{"compound": "(010) NaFeSnO₄ surface", "space_group": "Pmc2₁, No. 26", "method": "the study of adsorption in HSE06+D4 (starting from r2SCAN's structures)", "ΔE_ads(OH) at the HSE06-D4 level [eV]": 1.38}
{"compound": "SrTiSi₂O₇", "space_group": "Cmcm, No. 63", "method": "r2SCAN+rVV10", "elongation of the crystal's equilibrium form": 1.13, "Wulff area ratio A_{hkl}/A_total for the dominant form [%]": 49, "area-averaged γ of the equilibrium crystal shape (ECS) [J m-2]": 1.00}
{"compound": "Sc₃BO₆", "space_group": "Pnma, No. 62", "method": "DD-RSH-CAM", "computed band gap Eg [eV]": 7.73}
{"compound": "Li₂SrSnO₄", "space_group": "I-42m, No. 121", "method": "r²SCAN", "energy cost of the most favourable interchange of two atoms of different species [eV]": 2.32}
{"compound": "Y₄MgS₂", "space_group": "Cmcm, No. 63", "method": "r²SCAN", "ρ [g/cm³]": 4.12, "E_hull (compound itself excluded from the hull) [meV/atom]": 18, "atomization energy per atom [eV atom⁻¹]": 4.76, "DOS at EF [per eV per atom]": 0.63}
{"compound": "Na₄OBr₂", "space_group": "I4/mmm, No. 139", "system": "gap: G0W0", "method": "the Bethe-Salpeter equation (on r2SCAN's bands, from G0W0's gap)", "computed lowest dipole-allowed excitonic transition energy (using the G_0W_0 gap) [eV]": 3.98}
{"compound": "Hf3SiC2", "space_group": "P63/mmc", "method": "r²SCAN", "ρ [g/cm³]": 11.21, "E_hull (compound itself excluded from the hull) [meV/atom]": 58, "atomization energy per atom [eV atom⁻¹]": 7.49, "DOS at EF [per eV per atom]": 0.27}
{"compound": "Pt₈Te", "space_group": "I4/mmm, No. 139", "method": "r²SCAN", "G [GPa]": 46, "elastic modulus (E) [GPa]": 130}